First-principles data

the gas-phase oxidative addition Rh(hfac)(CO)2 + HI → RhH(hfac)I(CO)2, hfac: hexafluoroacetylacetonate by transition-state theory with Eckart tunneling on PBE0-D3(BJ)//ωB97X-D3(BJ) (remark: the same calculation in ωB97M-V missed its lab check on rates; may be far slower at low pressure) => log10 of the rate constant in cm³ molecule⁻¹ s⁻¹ (100 °C, high-pressure limit) -18.7, log10 of the rate constant in cm³ molecule⁻¹ s⁻¹ (200 °C, high-pressure limit) -17.7, log10 of the rate constant in cm³ molecule⁻¹ s⁻¹ (300 °C, high-pressure limit) -17.0, log10 of the rate constant in cm³ molecule⁻¹ s⁻¹ (400 °C, high-pressure limit) -16.5
gas-phase reaction TaBr2F3 + HF → TaBrF4 + HBr by transition-state theory with Eckart tunneling on PBE0-D3(BJ)//ωB97X-D3(BJ) (remark: the same calculation in ωB97M-V missed its lab check on rates; overstated, as the saddle lies below the reactants) => log10 of the rate constant in cm³ molecule⁻¹ s⁻¹ (100 °C, high-pressure limit) -12.3, log10 of the rate constant in cm³ molecule⁻¹ s⁻¹ (200 °C, high-pressure limit) -12.5, log10 of the rate constant in cm³ molecule⁻¹ s⁻¹ (300 °C, high-pressure limit) -12.6, log10 of the rate constant in cm³ molecule⁻¹ s⁻¹ (400 °C, high-pressure limit) -12.7
gas-phase reaction Ga(CH3)(NH2)2 + NH3 → Ga(NH2)3 + CH4 by transition-state theory with Eckart tunneling on PW6B95-D3(BJ)//ωB97X-D3(BJ) (remark: the same calculation in ωB97M-V missed its lab check on rates) => log10 of the rate constant in cm³ molecule⁻¹ s⁻¹ (100 °C, high-pressure limit) -28.6, log10 of the rate constant in cm³ molecule⁻¹ s⁻¹ (200 °C, high-pressure limit) -25.6, log10 of the rate constant in cm³ molecule⁻¹ s⁻¹ (300 °C, high-pressure limit) -23.5, log10 of the rate constant in cm³ molecule⁻¹ s⁻¹ (400 °C, high-pressure limit) -21.9
the gas-phase ligand exchange MoO2Br2 + Ga(CH3)3 → MoO2(CH3)Br + Ga(CH3)2Br by transition-state theory with Eckart tunneling on r2SCAN-D4//ωB97X-D3(BJ) (remark: not checked against measurements; overstated, as the saddle lies below the reactants) => log10 of the rate constant in cm³ molecule⁻¹ s⁻¹ (100 °C, high-pressure limit) -15.1, log10 of the rate constant in cm³ molecule⁻¹ s⁻¹ (200 °C, high-pressure limit) -15.2, log10 of the rate constant in cm³ molecule⁻¹ s⁻¹ (300 °C, high-pressure limit) -15.2, log10 of the rate constant in cm³ molecule⁻¹ s⁻¹ (400 °C, high-pressure limit) -15.2
gas-phase insertion reaction of SiHCl with SiBr4 giving SiHBrClSiBr3 by transition-state theory with Eckart tunneling on ωB97M-V//ωB97X-D3(BJ) (remark: this method missed its lab check on rates; may be far slower at low pressure) => log10 of the rate constant in cm³ molecule⁻¹ s⁻¹ (100 °C, high-pressure limit) -16.0, log10 of the rate constant in cm³ molecule⁻¹ s⁻¹ (200 °C, high-pressure limit) -15.6, log10 of the rate constant in cm³ molecule⁻¹ s⁻¹ (300 °C, high-pressure limit) -15.3, log10 of the rate constant in cm³ molecule⁻¹ s⁻¹ (400 °C, high-pressure limit) -15.1
metathesis reaction Ta(CH3O)2(CH3)3 + Al(CH3)3 → Ta(CH3O)(CH3)4 + Al(CH3O)(CH3)2 in the gas phase by transition-state theory with Eckart tunneling on PW6B95-D3(BJ)//ωB97X-D3(BJ) (remark: not checked against measurements) => log10 of the rate constant in cm³ molecule⁻¹ s⁻¹ (100 °C, high-pressure limit) -18.0, log10 of the rate constant in cm³ molecule⁻¹ s⁻¹ (200 °C, high-pressure limit) -16.9, log10 of the rate constant in cm³ molecule⁻¹ s⁻¹ (300 °C, high-pressure limit) -16.4, log10 of the rate constant in cm³ molecule⁻¹ s⁻¹ (400 °C, high-pressure limit) -16.0
gas-phase reaction AlH(CH3)2 + PH3 → Al(CH3)2(PH2) + H2 by transition-state theory with Eckart tunneling on ωB97M-V//ωB97X-D3(BJ) (remark: this method missed its lab check on rates) => log10 of the rate constant in cm³ molecule⁻¹ s⁻¹ (100 °C, high-pressure limit) -23.6, log10 of the rate constant in cm³ molecule⁻¹ s⁻¹ (200 °C, high-pressure limit) -21.5, log10 of the rate constant in cm³ molecule⁻¹ s⁻¹ (300 °C, high-pressure limit) -20.1, log10 of the rate constant in cm³ molecule⁻¹ s⁻¹ (400 °C, high-pressure limit) -19.0
the gas-phase ligand exchange HfF4 + BBr3 → HfBrF3 + BBr2F by transition-state theory with Eckart tunneling on r2SCAN-D4//ωB97X-D3(BJ) (remark: not checked against measurements; part of the path wasn't followed, so the barrier may be higher; overstated, as the saddle lies below the reactants) => log10 of the rate constant in cm³ molecule⁻¹ s⁻¹ (100 °C, high-pressure limit) -13.2, log10 of the rate constant in cm³ molecule⁻¹ s⁻¹ (200 °C, high-pressure limit) -13.4, log10 of the rate constant in cm³ molecule⁻¹ s⁻¹ (300 °C, high-pressure limit) -13.5, log10 of the rate constant in cm³ molecule⁻¹ s⁻¹ (400 °C, high-pressure limit) -13.6
formation of IrHClI(CO)3 from IrCl(CO)3 and HI by gas-phase oxidative addition by transition-state theory with Eckart tunneling on CCSD(T)//ωB97X-D3(BJ) (remark: the same calculation in ωB97M-V missed its lab check on rates; may be far slower at low pressure; its basis overbinds saddles with such heavy atoms, so the barrier is probably too low) => log10 of the rate constant in cm³ molecule⁻¹ s⁻¹ (100 °C, high-pressure limit) -17.2, log10 of the rate constant in cm³ molecule⁻¹ s⁻¹ (200 °C, high-pressure limit) -16.5, log10 of the rate constant in cm³ molecule⁻¹ s⁻¹ (300 °C, high-pressure limit) -16.0, log10 of the rate constant in cm³ molecule⁻¹ s⁻¹ (400 °C, high-pressure limit) -15.7
gas-phase protolysis Cu(hfac)(cod) + HI → Cu(cod)I + Hhfac, Hhfac: hexafluoroacetylacetone (enol), cod: 1,5-cyclooctadiene, hfac: hexafluoroacetylacetonate by transition-state theory with Eckart tunneling on PW6B95-D3(BJ)//ωB97X-D3(BJ) (remark: the same calculation in ωB97M-V missed its lab check on rates) => log10 of the rate constant in cm³ molecule⁻¹ s⁻¹ (100 °C, high-pressure limit) -14.9, log10 of the rate constant in cm³ molecule⁻¹ s⁻¹ (200 °C, high-pressure limit) -14.6, log10 of the rate constant in cm³ molecule⁻¹ s⁻¹ (300 °C, high-pressure limit) -14.5, log10 of the rate constant in cm³ molecule⁻¹ s⁻¹ (400 °C, high-pressure limit) -14.3
reaction SiH3N(CH3)2 + H2O2 → SiH2(N(CH3)2)(OOH) + H2 in the gas phase by transition-state theory with Eckart tunneling on PBE0-D3(BJ)//ωB97X-D3(BJ) (remark: the same calculation in ωB97M-V missed its lab check on rates) => log10 of the rate constant in cm³ molecule⁻¹ s⁻¹ (100 °C, high-pressure limit) -31.1, log10 of the rate constant in cm³ molecule⁻¹ s⁻¹ (200 °C, high-pressure limit) -27.7, log10 of the rate constant in cm³ molecule⁻¹ s⁻¹ (300 °C, high-pressure limit) -25.4, log10 of the rate constant in cm³ molecule⁻¹ s⁻¹ (400 °C, high-pressure limit) -23.7
the gas-phase protolysis Sn(OH)3Cl + H2O → Sn(OH)4 + HCl by transition-state theory with Eckart tunneling on CCSD(T)//ωB97X-D3(BJ) (remark: the same calculation in ωB97M-V missed its lab check on rates; its basis overbinds saddles with such heavy atoms, so the barrier is probably too low) => log10 of the rate constant in cm³ molecule⁻¹ s⁻¹ (100 °C, high-pressure limit) -20.4, log10 of the rate constant in cm³ molecule⁻¹ s⁻¹ (200 °C, high-pressure limit) -19.1, log10 of the rate constant in cm³ molecule⁻¹ s⁻¹ (300 °C, high-pressure limit) -18.2, log10 of the rate constant in cm³ molecule⁻¹ s⁻¹ (400 °C, high-pressure limit) -17.6
vapor-phase conversion of CrO2Cl2 and SiH3 into CrO2Cl and SiH3Cl by an abstraction mechanism by transition-state theory with Eckart tunneling on r2SCAN-D4//ωB97X-D3(BJ) (remark: not checked against measurements; overstated, as the saddle lies below the reactants) => log10 of the rate constant in cm³ molecule⁻¹ s⁻¹ (100 °C, high-pressure limit) -9.9, log10 of the rate constant in cm³ molecule⁻¹ s⁻¹ (200 °C, high-pressure limit) -10.4, log10 of the rate constant in cm³ molecule⁻¹ s⁻¹ (300 °C, high-pressure limit) -10.7, log10 of the rate constant in cm³ molecule⁻¹ s⁻¹ (400 °C, high-pressure limit) -11.0
gas-phase ligand exchange Hf(N(CH3)2)3Cp + BH3 → HfH(N(CH3)2)2Cp + BH2N(CH3)2 by transition-state theory with Eckart tunneling on PW6B95-D3(BJ)//ωB97X-D3(BJ) (remark: not checked against measurements; in ωB97M-V at 300 °C it's limited by collisions, so only an upper bound; overstated, as the saddle lies below the reactants) => log10 of the rate constant in cm³ molecule⁻¹ s⁻¹ (100 °C, high-pressure limit) -9.2, log10 of the rate constant in cm³ molecule⁻¹ s⁻¹ (200 °C, high-pressure limit) -9.2, log10 of the rate constant in cm³ molecule⁻¹ s⁻¹ (300 °C, high-pressure limit) -9.1, log10 of the rate constant in cm³ molecule⁻¹ s⁻¹ (400 °C, high-pressure limit) -9.1
the gas-phase protolysis Si(CH3)3(N(CH3)2) + HBr → SiBr(CH3)2(N(CH3)2) + CH4 by transition-state theory with Eckart tunneling on r2SCAN-D4//ωB97X-D3(BJ) (remark: the same calculation in ωB97M-V missed its lab check on rates) => log10 of the rate constant in cm³ molecule⁻¹ s⁻¹ (100 °C, high-pressure limit) -27.6, log10 of the rate constant in cm³ molecule⁻¹ s⁻¹ (200 °C, high-pressure limit) -24.8, log10 of the rate constant in cm³ molecule⁻¹ s⁻¹ (300 °C, high-pressure limit) -22.9, log10 of the rate constant in cm³ molecule⁻¹ s⁻¹ (400 °C, high-pressure limit) -21.5
gas-phase insertion reaction of GeH2 with RhCl3 giving Rh(GeH2Cl)Cl2 by transition-state theory with Eckart tunneling on PW6B95-D3(BJ)//ωB97X-D3(BJ) (remark: the same calculation in ωB97M-V missed its lab check on rates; in ωB97M-V at 300 °C it's limited by collisions, so only an upper bound; a ground state's spin is unsure; needs a change of spin, so may be far slower; overstated, as the saddle lies below the reactants; may be far slower at low pressure) => log10 of the rate constant in cm³ molecule⁻¹ s⁻¹ (100 °C, singlet path, high-pressure limit) -9.5, log10 of the rate constant in cm³ molecule⁻¹ s⁻¹ (200 °C, singlet path, high-pressure limit) -9.5, log10 of the rate constant in cm³ molecule⁻¹ s⁻¹ (300 °C, singlet path, high-pressure limit) -9.4, log10 of the rate constant in cm³ molecule⁻¹ s⁻¹ (400 °C, singlet path, high-pressure limit) -9.4
abstraction reaction Ga(C2H5)3 + O → Ga(C2H4)(C2H5)2 + OH in the gas phase by transition-state theory with Eckart tunneling on PW6B95-D3(BJ)//ωB97X-D3(BJ) (remark: in ωB97M-V at 300 °C it's limited by collisions, so only an upper bound; overstated, as the saddle lies below the reactants; the pair may be trapped as a complex) => log10 of the rate constant in cm³ molecule⁻¹ s⁻¹ (100 °C, high-pressure limit) -9.2, log10 of the rate constant in cm³ molecule⁻¹ s⁻¹ (200 °C, high-pressure limit) -9.2, log10 of the rate constant in cm³ molecule⁻¹ s⁻¹ (300 °C, high-pressure limit) -9.1, log10 of the rate constant in cm³ molecule⁻¹ s⁻¹ (400 °C, high-pressure limit) -9.1
gas-phase protolysis SiCl(CH3)2(N(CH3)2) + HCl → SiCl2(CH3)(N(CH3)2) + CH4 by transition-state theory with Eckart tunneling on ωB97M-V//ωB97X-D3(BJ) (remark: this method missed its lab check on rates) => log10 of the rate constant in cm³ molecule⁻¹ s⁻¹ (100 °C, high-pressure limit) -35.4, log10 of the rate constant in cm³ molecule⁻¹ s⁻¹ (200 °C, high-pressure limit) -30.8, log10 of the rate constant in cm³ molecule⁻¹ s⁻¹ (300 °C, high-pressure limit) -27.7, log10 of the rate constant in cm³ molecule⁻¹ s⁻¹ (400 °C, high-pressure limit) -25.5
reaction MoOF4 + CH3CH(CH3)OH → MoO(CH3CH(CH3)O)F3 + HF in the gas phase by transition-state theory with Eckart tunneling on r2SCAN-D4//ωB97X-D3(BJ) (remark: the same calculation in ωB97M-V missed its lab check on rates) => log10 of the rate constant in cm³ molecule⁻¹ s⁻¹ (100 °C, high-pressure limit) -14.3, log10 of the rate constant in cm³ molecule⁻¹ s⁻¹ (200 °C, high-pressure limit) -14.4, log10 of the rate constant in cm³ molecule⁻¹ s⁻¹ (300 °C, high-pressure limit) -14.5, log10 of the rate constant in cm³ molecule⁻¹ s⁻¹ (400 °C, high-pressure limit) -14.6
gas-phase reaction W(OH)2Cl4 + H2O → W(OH)3Cl3 + HCl by transition-state theory with Eckart tunneling on r2SCAN-D4//ωB97X-D3(BJ) (remark: the same calculation in ωB97M-V missed its lab check on rates) => log10 of the rate constant in cm³ molecule⁻¹ s⁻¹ (100 °C, high-pressure limit) -22.1, log10 of the rate constant in cm³ molecule⁻¹ s⁻¹ (200 °C, high-pressure limit) -20.4, log10 of the rate constant in cm³ molecule⁻¹ s⁻¹ (300 °C, high-pressure limit) -19.2, log10 of the rate constant in cm³ molecule⁻¹ s⁻¹ (400 °C, high-pressure limit) -18.4
the gas-phase abstraction SiBr4 + GeH3 → SiBr3 + GeH3Br by transition-state theory with Eckart tunneling on PBE0-D3(BJ)//ωB97X-D3(BJ) => log10 of the rate constant in cm³ molecule⁻¹ s⁻¹ (100 °C, high-pressure limit) -16.4, log10 of the rate constant in cm³ molecule⁻¹ s⁻¹ (200 °C, high-pressure limit) -15.7, log10 of the rate constant in cm³ molecule⁻¹ s⁻¹ (300 °C, high-pressure limit) -15.2, log10 of the rate constant in cm³ molecule⁻¹ s⁻¹ (400 °C, high-pressure limit) -14.9
metathesis reaction WO(CH3)2F2 + Al(CH3)3 → WO(CH3)3F + Al(CH3)2F in the gas phase by transition-state theory with Eckart tunneling on PBE0-D3(BJ)//ωB97X-D3(BJ) (remark: not checked against measurements; in ωB97M-V at 300 °C it's limited by collisions, so only an upper bound; overstated, as the saddle lies below the reactants) => log10 of the rate constant in cm³ molecule⁻¹ s⁻¹ (100 °C, high-pressure limit) -9.5, log10 of the rate constant in cm³ molecule⁻¹ s⁻¹ (200 °C, high-pressure limit) -9.7, log10 of the rate constant in cm³ molecule⁻¹ s⁻¹ (300 °C, high-pressure limit) -10.4, log10 of the rate constant in cm³ molecule⁻¹ s⁻¹ (400 °C, high-pressure limit) -11.1
the gas-phase oxidative addition NiCl2 + SiHCl3 → NiH(SiCl3)Cl2 by transition-state theory with Eckart tunneling on ωB97M-V//ωB97X-D3(BJ) (remark: this method missed its lab check on rates; in ωB97M-V at 300 °C it's limited by the product's own Gibbs energy, so only an upper bound; a species has a lower, rearranged form; a species has a lower isomer; part of the path wasn't followed, so the barrier may be higher; needs a change of spin, so may be far slower; a far lower saddle may exist; may be far slower at low pressure; a species is a high-lying quintet, not what would really form) => log10 of the rate constant in cm³ molecule⁻¹ s⁻¹ (100 °C, triplet path, high-pressure limit) -61.1, log10 of the rate constant in cm³ molecule⁻¹ s⁻¹ (200 °C, triplet path, high-pressure limit) -50.7, log10 of the rate constant in cm³ molecule⁻¹ s⁻¹ (300 °C, triplet path, high-pressure limit) -43.8, log10 of the rate constant in cm³ molecule⁻¹ s⁻¹ (400 °C, triplet path, high-pressure limit) -39.0
protonolysis channel of the gas-phase HfCl4 + CH3CH(CH3)OH reaction leading to Hf(CH3CH(CH3)O)Cl3 + HCl by transition-state theory with Eckart tunneling on ωB97M-V//ωB97X-D3(BJ) (remark: this method missed its lab check on rates) => log10 of the rate constant in cm³ molecule⁻¹ s⁻¹ (100 °C, high-pressure limit) -13.7, log10 of the rate constant in cm³ molecule⁻¹ s⁻¹ (200 °C, high-pressure limit) -13.9, log10 of the rate constant in cm³ molecule⁻¹ s⁻¹ (300 °C, high-pressure limit) -14.0, log10 of the rate constant in cm³ molecule⁻¹ s⁻¹ (400 °C, high-pressure limit) -14.1
gas-phase reaction Nb(CH3O)5 + HCl → Nb(CH3O)4Cl + CH3OH by transition-state theory with Eckart tunneling on PBE0-D3(BJ)//ωB97X-D3(BJ) (remark: the same calculation in ωB97M-V missed its lab check on rates; overstated, as the saddle lies below the reactants) => log10 of the rate constant in cm³ molecule⁻¹ s⁻¹ (100 °C, high-pressure limit) -9.9, log10 of the rate constant in cm³ molecule⁻¹ s⁻¹ (200 °C, high-pressure limit) -10.6, log10 of the rate constant in cm³ molecule⁻¹ s⁻¹ (300 °C, high-pressure limit) -11.2, log10 of the rate constant in cm³ molecule⁻¹ s⁻¹ (400 °C, high-pressure limit) -11.5
gas-phase insertion reaction of SiF2 with SiCl(CH3)3 giving CH3Si(CH3)2SiClF2 by transition-state theory with Eckart tunneling on CCSD(T)//ωB97X-D3(BJ) (remark: the same calculation in ωB97M-V missed its lab check on rates; may be far slower at low pressure) => log10 of the rate constant in cm³ molecule⁻¹ s⁻¹ (100 °C, high-pressure limit) -25.7, log10 of the rate constant in cm³ molecule⁻¹ s⁻¹ (200 °C, high-pressure limit) -23.4, log10 of the rate constant in cm³ molecule⁻¹ s⁻¹ (300 °C, high-pressure limit) -21.9, log10 of the rate constant in cm³ molecule⁻¹ s⁻¹ (400 °C, high-pressure limit) -20.8
protonolysis channel of the gas-phase WCl5 + CH3C(O)OH reaction leading to W(CH3C(O)O)Cl4 + HCl by transition-state theory with Eckart tunneling on ωB97M-V//ωB97X-D3(BJ) (remark: this method missed its lab check on rates; part of the path wasn't followed, so the barrier may be higher; overstated, as the saddle lies below the reactants; strong spin-orbit coupling is left out) => log10 of the rate constant in cm³ molecule⁻¹ s⁻¹ (100 °C, high-pressure limit) -13.1, log10 of the rate constant in cm³ molecule⁻¹ s⁻¹ (200 °C, high-pressure limit) -13.3, log10 of the rate constant in cm³ molecule⁻¹ s⁻¹ (300 °C, high-pressure limit) -13.4, log10 of the rate constant in cm³ molecule⁻¹ s⁻¹ (400 °C, high-pressure limit) -13.4
vapor-phase conversion of IrCl(CO)3 and SiCl3 into Ir(CO)3 and SiCl4 by an abstraction mechanism by transition-state theory with Eckart tunneling on ωB97M-V//ωB97X-D3(BJ) (remark: not checked against measurements; overstated, as the saddle lies below the reactants; strong spin-orbit coupling is left out) => log10 of the rate constant in cm³ molecule⁻¹ s⁻¹ (100 °C, high-pressure limit) -9.7, log10 of the rate constant in cm³ molecule⁻¹ s⁻¹ (200 °C, high-pressure limit) -10.0, log10 of the rate constant in cm³ molecule⁻¹ s⁻¹ (300 °C, high-pressure limit) -10.9, log10 of the rate constant in cm³ molecule⁻¹ s⁻¹ (400 °C, high-pressure limit) -11.6
formation of Pt(SiH3)2(CH3)2(CO)2 from Pt(CH3)2(CO)2 and Si2H6 by gas-phase oxidative addition by transition-state theory with Eckart tunneling on PW6B95-D3(BJ)//ωB97X-D3(BJ) (remark: the same calculation in ωB97M-V missed its lab check on rates; may be far slower at low pressure) => log10 of the rate constant in cm³ molecule⁻¹ s⁻¹ (100 °C, high-pressure limit) -27.3, log10 of the rate constant in cm³ molecule⁻¹ s⁻¹ (200 °C, high-pressure limit) -24.7, log10 of the rate constant in cm³ molecule⁻¹ s⁻¹ (300 °C, high-pressure limit) -23.0, log10 of the rate constant in cm³ molecule⁻¹ s⁻¹ (400 °C, high-pressure limit) -21.8
gas-phase reaction SiH2Cl2 + HBr → SiH2BrCl + HCl by transition-state theory with Eckart tunneling on ωB97M-V//ωB97X-D3(BJ) (remark: this method missed its lab check on rates) => log10 of the rate constant in cm³ molecule⁻¹ s⁻¹ (100 °C, high-pressure limit) -33.3, log10 of the rate constant in cm³ molecule⁻¹ s⁻¹ (200 °C, high-pressure limit) -29.0, log10 of the rate constant in cm³ molecule⁻¹ s⁻¹ (300 °C, high-pressure limit) -26.1, log10 of the rate constant in cm³ molecule⁻¹ s⁻¹ (400 °C, high-pressure limit) -24.1
gas-phase silylation Cu(dmap)2 + SiHCl3 → Cu(SiCl3)(dmap) + Hdmap, Hdmap: 1-dimethylamino-2-propanol, dmap: 1-dimethylamino-2-propoxide by transition-state theory with Eckart tunneling on ωB97M-V//ωB97X-D3(BJ) (remark: not checked against measurements) => log10 of the rate constant in cm³ molecule⁻¹ s⁻¹ (100 °C, high-pressure limit) -19.5, log10 of the rate constant in cm³ molecule⁻¹ s⁻¹ (200 °C, high-pressure limit) -18.8, log10 of the rate constant in cm³ molecule⁻¹ s⁻¹ (300 °C, high-pressure limit) -18.3, log10 of the rate constant in cm³ molecule⁻¹ s⁻¹ (400 °C, high-pressure limit) -18.0
the gas-phase ligand exchange GeH4 + SiCl4 → GeH3Cl + SiHCl3 by transition-state theory with Eckart tunneling on PW6B95-D3(BJ)//ωB97X-D3(BJ) (remark: not checked against measurements) => log10 of the rate constant in cm³ molecule⁻¹ s⁻¹ (100 °C, high-pressure limit) -39.7, log10 of the rate constant in cm³ molecule⁻¹ s⁻¹ (200 °C, high-pressure limit) -34.0, log10 of the rate constant in cm³ molecule⁻¹ s⁻¹ (300 °C, high-pressure limit) -30.3, log10 of the rate constant in cm³ molecule⁻¹ s⁻¹ (400 °C, high-pressure limit) -27.6